Simulation summary

Compound & Symmetry & Theory & Formation energy [eV/atom] \\
\hline
NiCoP$_2$O$_8$ & P2$_1$/m & r2SCAN+U & -1.84 \\
Zn$_9$Cu$_2$Sc & P6/mmm & r2SCAN & -0.14 \\
TiCuAl & Cmcm & r2SCAN & -0.35 \\
TlCaGaO4 & Cmcm & r2SCAN & -1.94 \\
monoclinic Cr$_5$Te$_8$ & C2/m & r2SCAN+rVV10 & -0.44 \\
Zr$_2$Tl$_5$F$_{13}$ & C2/m & r2SCAN & -3.02 \\
V$_3$(PO$_4$)$_2$ (vanadium(II) phosphate) & P$\bar{1}$ & r2SCAN+U & -2.42 \\
RbH$_2$PO$_3$S & Cm & r2SCAN & -1.63 \\